r²SCAN+rVV10 predicts that the (10-11) surface of Cs2Au3Br (cesium gold bromide) in P-3m1 has a work function Φ of 3.12 eV.
DFT (r2SCAN) gives the intermetallic Fe3Pt(101) surface in Immm a work function Φ of 3.97 eV.
DFT (r2SCAN) gives the (111) surface of WRuP (tungsten ruthenium phosphide) in Pnma a work function Φ of 4.53 eV.
DFT (r2SCAN) predicts that the (001) surface of La2YMg2 in I4/mmm has a work function Φ of 2.79 eV.